DFT results

Crystal & Case & Theory & Remark & Result \\
\hline
a-MoO3 with 4.1 OH/nm² (Mo native oxide model) & reaction Hf(NMe2)4 → Hf(NMe2)3* + NMe2* (Hf(NMe2)4 = tetrakis(dimethylamido)hafnium) at a full inhibitor layer of bis(dimethylamino)dimethylsilane (bound by SiMe2(NMe2)2 + H* → SiC4H12N* + C2H7N; 2.0 per nm²), less one molecule per cell,, surface cell area 1.46 nm², p = 10 Pa & transition-state theory on rev-vdW-DF2//r²SCAN+rVV10 & not checked against measurements; from a constrained structure, not a true saddle; in the adsorbed product the ligand only bridges to the surface; its electronic state is in doubt; no saddle was found; one patch of a glass that a learned potential made; the product can fall back, so it assumes a further step that takes 1 s; with estimated vibrations & log10 of the net turnover frequency in s⁻¹ at 150 °C, neglecting competing reactions -2.1; log10 of the net turnover frequency in s⁻¹ at 250 °C, neglecting competing reactions -3.7; log10 of the net turnover frequency in s⁻¹ at 350 °C, neglecting competing reactions -5.6 \\
amorphous Ta2O5 with 4.7 OH·nm⁻² following the surface reaction O-H* + Ru(dmpd)2 → O-Ru(dmpd)* + Hdmpd & reaction Ru(dmpd)* + H2 → RuH* + Hdmpd, surface cell area 1.27 nm², p = 10 Pa & transition-state theory on ωB97M-V//r²SCAN+rVV10 & not checked against measurements; one patch of a glass that a learned potential made; the precursor's own reaction is doubtful; the product can fall back, so it assumes a further step that takes 1 s; the reference surface relaxed to a lower form; the saddle covers only part of the step; the slab has a lower form & log10 of the net turnover frequency in s⁻¹ at 150 °C, neglecting competing reactions -8.4; log10 of the net turnover frequency in s⁻¹ at 250 °C, neglecting competing reactions -8.9; log10 of the net turnover frequency in s⁻¹ at 350 °C, neglecting competing reactions -9.3; log10 of the net turnover frequency in s⁻¹ at 450 °C, neglecting competing reactions -9.6 \\
bare Mo(110) & reaction Al(iBu)3 → C12H26Al* + H* (by C-H scission; Al(iBu)3 = triisobutylaluminium) at a full inhibitor layer of butanethiol (bound by BuSH → C4H9S* + ½ H2; 5.9 per nm²), 1.54 nm² cell & optB88-vdW//r²SCAN+rVV10 & not checked against measurements; from a constrained structure, not a true saddle; the inhibitors move aside, over an unknown barrier & transition-state energy referenced to the reactants at infinite separation 2.85 eV; barrier height measured from the adsorbed state 3.80 eV; inhibitor-induced shift in transition-state energy (inhibited minus uninhibited surface, each at its best site) 4.91 eV \\
Co (0001), bare & reaction MoCl5 → MoCl4* + Cl* at a full inhibitor layer of butanal (bound by butanal → C4H7O* + ½ H2; 6.1 per nm²), surface cell area 1.47 nm², p = 10 Pa & transition-state theory on optB88-vdW//r²SCAN+rVV10 & not checked against measurements; an unconfirmed saddle; the adsorbed precursor is ionized, so this holds only at about one per cell; the inhibitors move aside, over an unknown barrier; with estimated vibrations & Arrhenius activation energy of the surface reaction starting from the adsorbed state at 400 °C 2.33 eV; log10(k/s⁻¹) from the adsorbed state at 400 °C -5.3; log10 of the forward rate per site in s⁻¹ at 400 °C, ignoring the reverse reaction -11.1 \\
Ru (0001), bare & reaction [C9H15N2]* + Ru(EtCp)2 → EtCp* + [C9H15N2]Ru(EtCp)* (Ru(EtCp)2 = bis(ethylcyclopentadienyl)ruthenium) at a full inhibitor layer of 1,3-diisopropylimidazol-2-ylidene (bound by IiPr → C9H15N2* + ½ H2; 1.9 per nm²), surface cell area 1.57 nm², p = 10 Pa & transition-state theory on r²SCAN+rVV10 & not checked against measurements; from a constrained structure, not a true saddle; the final products' energy is unknown; with estimated vibrations & log10 of the net turnover frequency in s⁻¹ at 150 °C, neglecting competing reactions -68.2; log10 of the net turnover frequency in s⁻¹ at 250 °C, neglecting competing reactions -55.5; log10 of the net turnover frequency in s⁻¹ at 350 °C, neglecting competing reactions -46.8 \\
a-SiO2 slab with 4.1 surface OH per nm² & reaction O-H* + Ru(tmm)(CO)3 → O-Ru(CO)3(tmm·H)* (Ru(tmm)(CO)3 = tricarbonyl(trimethylenemethane)ruthenium) at a full inhibitor layer of (dimethylamino)dimethyl(3,3,3-trifluoropropyl)silane (bound by SiMe2(C2H4CF3)(NMe2) + H* → SiC5H10F3* + C2H7N; 2.1 per nm²), surface cell area 1.45 nm², p = 10 Pa & transition-state theory on ωB97M-V//r²SCAN+rVV10 & not checked against measurements; from a constrained structure, not a true saddle; one patch of a glass that a learned potential made; the product can fall back, so it assumes a further step that takes 1 s; the slab has a lower form; with estimated vibrations & log10 of the net turnover frequency in s⁻¹ at 150 °C, neglecting competing reactions -13.8; log10 of the net turnover frequency in s⁻¹ at 250 °C, neglecting competing reactions -13.9; log10 of the net turnover frequency in s⁻¹ at 350 °C, neglecting competing reactions -14.0 \\
W (110), bare & reaction Hf(NMe2)4 → C8H23HfN4* + H* (by C-H scission; Hf(NMe2)4 = tetrakis(dimethylamido)hafnium) at a full inhibitor layer of phenylphosphonic acid (bound by PhPO3H2 → PC6H6O3* + ½ H2; 2.0 per nm²), less one molecule per cell,, cell footprint 1.48 nm² & optB88-vdW//r²SCAN+rVV10 & not checked against measurements & transition-state energy referenced to the reactants at infinite separation -1.74 eV; barrier height measured from the adsorbed state 0.35 eV; inhibitor-induced shift in transition-state energy (inhibited minus uninhibited surface, each at its best site) 1.19 eV; reaction energy before product desorption, relative to the separated reactants -2.35 eV \\
a-HfO2 slab with 6.7 surface OH per nm² & reaction Hf(NO3)4 → Hf(NO3)3* + NO3* at a full inhibitor layer of aniline (bound by aniline + OH* → C6H6N* + H2O; 4.2 per nm²), surface cell area 1.19 nm², p = 10 Pa & transition-state theory on rev-vdW-DF2//r²SCAN+rVV10 & not checked against measurements; a higher saddle may lie on the way; from a constrained structure, not a true saddle; one patch of a glass that a learned potential made; other bonds change too; the product can fall back, so it assumes a further step that takes 1 s; with estimated vibrations & log10 of the net turnover frequency in s⁻¹ at 150 °C, neglecting competing reactions -35.4; log10 of the net turnover frequency in s⁻¹ at 250 °C, neglecting competing reactions -31.7; log10 of the net turnover frequency in s⁻¹ at 350 °C, neglecting competing reactions -29.2 \\
a-Si3N4 with an areal density of 4.3 per nm² for NH2 and 4.3 per nm² for NH & reaction N-H* + Hf(NMe2)4 → N-Hf(NMe2)3* + HNMe2 (Hf(NMe2)4 = tetrakis(dimethylamido)hafnium) at a full inhibitor layer of benzoic acid (bound by PhCOOH + NH2* → C7H5O2* + NH3; 4.3 per nm²), less one molecule per cell,, cell footprint 1.16 nm² & rev-vdW-DF2//r²SCAN+rVV10 & not checked against measurements; a higher saddle may lie on the way; its edge-sharing tetrahedra may be unusually reactive; one patch of a glass that a learned potential made; the slab has a lower form & transition-state energy referenced to the reactants at infinite separation 3.38 eV; barrier height measured from the adsorbed state 4.04 eV; inhibitor-induced shift in transition-state energy (inhibited minus uninhibited surface, each at its best site) 4.02 eV \\
TiN(111) surface with 1 ML of NH at the lattice positions of the next N layer & reaction N-H* + Hf(NEtMe)4 → N-Hf(NEtMe)3* + HNEtMe (Hf(NEtMe)4 = tetrakis(ethylmethylamido)hafnium), surface cell area 1.47 nm², p = 10 Pa & transition-state theory on rev-vdW-DF2//r²SCAN+rVV10 & this method missed its lab check on sticking probabilities; from a constrained structure, not a true saddle; with estimated vibrations & log10 of the net turnover frequency in s⁻¹ at 150 °C, neglecting competing reactions -12.3; log10 of the net turnover frequency in s⁻¹ at 250 °C, neglecting competing reactions -11.4; log10 of the net turnover frequency in s⁻¹ at 350 °C, neglecting competing reactions -10.7; log10 of the net turnover frequency in s⁻¹ at 450 °C, neglecting competing reactions -10.2 \\
Cu (111), bare & reaction [C4H9S]* + Ru(EtCp)(dmpd) → dmpd* + [C4H9S]Ru(EtCp) (Ru(EtCp)(dmpd) = (2,4-dimethylpentadienyl)(ethylcyclopentadienyl)ruthenium) at a full inhibitor layer of butanethiol (bound by BuSH → C4H9S* + ½ H2; 6.1 per nm²), surface cell area 1.48 nm², p = 10 Pa & transition-state theory on rev-vdW-DF2//r²SCAN+rVV10 & not checked against measurements; a surface atom is drawn up, over an unknown barrier; an inhibitor lifts off the surface, over an unknown barrier; from a constrained structure, not a true saddle; its electronic state is in doubt; with estimated vibrations & log10(k/s⁻¹) from the adsorbed state at 250 °C -30.2 \\
a-Al2O3 slab with 7.2 surface OH per nm² & H2 adsorbed on a full inhibitor layer of butyl(dimethylamino)dimethylsilane (bound by SiMe2(nBu)(NMe2) + H* → SiC6H15* + C2H7N; 2.7 per nm²), cell footprint 1.11 nm² & r²SCAN+rVV10 & one patch of a glass that a learned potential made; the slab has a lower form & Δμz of the cell on adsorption, with z along the outward normal and positive meaning positive end outward 0.03 e Å; ZPE correction to the adsorption energy 0.10 eV; ΔS_ads^harm at 250 °C, 1 bar -99 J/(mol K) \\
bare Si-Co-Si-terminated CoSi2(111) surface & reaction Hf(NMe2)4 → C8H23HfN4* + H* (by C-H scission; Hf(NMe2)4 = tetrakis(dimethylamido)hafnium) at a full inhibitor layer of aniline (bound by aniline → C6H6N* + H*; 3.6 per nm²), surface cell area 1.10 nm², p = 10 Pa & transition-state theory on rev-vdW-DF2//r²SCAN+rVV10 & not checked against measurements; from a constrained structure, not a true saddle; with estimated vibrations & log10(k/s⁻¹) from the adsorbed state at 250 °C -31.2 \\
NiSi(010) (bare, space group Pnma, shortest axis b) & reaction MoCl5 → MoCl4* + Cl* at a full inhibitor layer of butanethiol (bound by BuSH → C4H9S* + H*; 4.4 per nm²), less one molecule per cell,, cell footprint 1.13 nm² & rev-vdW-DF2//r²SCAN+rVV10 & not checked against measurements; the reference layer relaxed to a lower form; the slab has a lower form & reaction energy before product desorption, relative to the separated reactants -1.42 eV \\
wz-CoO(0001) with 5.7 bridging OH nm⁻², as a model of the native oxide on cobalt & reaction O-H* + MoO2Cl2 → O-MoO2Cl* + HCl at a full inhibitor layer of butanethiol (bound by BuSH + OH* → C4H9S* + H2O; 5.7 per nm²), less one molecule per cell,, surface cell area 1.40 nm², p = 10 Pa & transition-state theory on HSE06-D3(BJ)//r²SCAN+rVV10 & not checked against measurements; from a constrained structure, not a true saddle; its electronic state is in doubt; the top may be a constrained point on the way into the layer; with estimated vibrations & log10 of the net turnover frequency in s⁻¹ at 250 °C, neglecting competing reactions -0.9; log10 of the net turnover frequency in s⁻¹ at 400 °C, neglecting competing reactions -0.8; log10 of the net turnover frequency in s⁻¹ at 550 °C, neglecting competing reactions -0.7 \\
4H-SiC(0001), with one OH on each top Si atom & reaction O-H* + Hf(OtBu)4 → O-Hf(OtBu)3* + tBuOH (Hf(OtBu)4 = tetrakis(tert-butoxo)hafnium), 1.80 nm² cell & HSE06-D3(BJ)//r²SCAN+rVV10 & r2SCAN+rVV10 missed its lab check on barriers; on the hexagonally stacked one of this polytype's two terraces & barrier height measured from the adsorbed state 0.64 eV; transition-state energy referenced to the reactants at infinite separation -0.25 eV \\
hexagonal La2O3(0001) surface with a hydroxyl density of 10.0 OH/nm² & tetrakis(dimethylamido)hafnium adsorbed, surface cell area 1.20 nm², p = 10 Pa & transition-state theory on HSE06-D3(BJ)//r²SCAN+rVV10 & not checked against measurements; includes a rearrangement of the surface; the slab has a lower form; the surface has many forms, and lower ones may exist & log10 of the equilibrium fractional coverage of the molecular (non-dissociated) precursor state at 250 °C, ignoring its reactions -0.3 \\
bare TiN(100) compared with a-Si3N4 terminated by 4.3 NH2 and 4.3 NH groups per nm² & initial uptake of Co(CO)3(NO) with no inhibitor, P_prec = 10 Pa & transition-state theory on r²SCAN+rVV10 (no better than guessing on published processes) & this method missed its lab check on sticking probabilities; first steps on ideal surfaces, not a film's selectivity; one patch of a glass that a learned potential made; the reference surface relaxed to a lower form; the slab has a lower form; this approach missed its lab check on selectivity; uptake on TiN(100) may be too high & log₁₀ of the uptake-rate ratio of TiN(100) to Si3N4 at 150 °C 11.8; log₁₀ of the uptake-rate ratio of TiN(100) to Si3N4 at 250 °C 10.4; log₁₀ of the uptake-rate ratio of TiN(100) to Si3N4 at 350 °C 9.3 \\
bare Ta(110) & reaction HfCl4 → HfCl3* + Cl* at a full inhibitor layer of aniline (bound by aniline → C6H6N* + ½ H2; 2.4 per nm²), 1.23 nm² cell & r²SCAN+rVV10 & an unconfirmed saddle & Bader atomic charge of the Ta atom taking part in the reaction, at the transition state 0.31 e; Bader atomic charge of the Hf atom taking part in the reaction, at the transition state 2.36 e; Bader atomic charge of the Cl atom taking part in the reaction, at the transition state -0.72 e \\
hydroxylated monoclinic ZrO2(-111), with 4.5 bridging OH per nm², carrying the product of O-H* + MoO2(acac)2 → O-MoO2(acac)* + Hacac & reaction MoO2(acac)* + H2 → (MoO2(acac)·H2)* (with its H-H bond parted), surface cell area 1.33 nm², p = 10 Pa & transition-state theory on optB88-vdW//r²SCAN+rVV10 & not checked against measurements; a lower path may exist; its electronic state is in doubt; the product can fall back, so it assumes a further step that takes 1 s; with estimated vibrations & log10 of the net turnover frequency in s⁻¹ at 150 °C, neglecting competing reactions -19.0; log10 of the net turnover frequency in s⁻¹ at 250 °C, neglecting competing reactions -15.0; log10 of the net turnover frequency in s⁻¹ at 350 °C, neglecting competing reactions -14.1; log10 of the net turnover frequency in s⁻¹ at 450 °C, neglecting competing reactions -13.7 \\
Pt (111), bare & tetrakis(dimethylamido)hafnium adsorbed on a full inhibitor layer of butylphosphonic acid (bound by BuPO3H2 → PC4H10O3* + ½ H2; 4.8 per nm²), less one molecule per cell,, cell footprint 1.67 nm² & r²SCAN+rVV10 & not checked against measurements; the reference layer relaxed to a lower form & molecular adsorption energy (negative if bound) -1.35 eV \\
NH2/H-terminated Si(100)-(2×1) (one of each per dimer, all NH2 on the same side of the dimer row) & reaction N-H* + MoO2Cl2 → N-MoO2Cl* + HCl, surface cell area 1.18 nm², p = 10 Pa & transition-state theory on optB88-vdW//r²SCAN+rVV10 & r2SCAN+rVV10 missed its lab check on sticking probabilities; the adsorbed by-product has given its proton to another atom & log10 of the net turnover frequency in s⁻¹ at 150 °C, neglecting competing reactions 3.9; log10 of the net turnover frequency in s⁻¹ at 250 °C, neglecting competing reactions 3.6; log10 of the net turnover frequency in s⁻¹ at 350 °C, neglecting competing reactions 3.2; log10 of the net turnover frequency in s⁻¹ at 450 °C, neglecting competing reactions 2.7 \\
bare C54-TiSi2(001) & MoCl5 adsorbed on a full inhibitor layer of bis(dimethylamino)dimethylsilane (bound by SiMe2(NMe2)2 → SiC4H12N* + C2H6N*; 1.3 per nm²), less one molecule per cell,, 1.57 nm² cell & r²SCAN+rVV10 & not checked against measurements; the slab has a lower form & molecular adsorption energy (negative if bound) -7.82 eV \\
Si0.5Ge0.5(100) surface with each dimer's Si bearing OH and its Ge bearing H, on alternate sides of the dimer row & reaction MoF6 → MoF6* (in which the surface's Si-Ge bond parts), cell footprint 1.22 nm² & r²SCAN+rVV10 & not checked against measurements; one random arrangement of the alloy; other bonds change too; the path was followed in a higher electronic state & reaction energy before product desorption, relative to the separated reactants -2.17 eV \\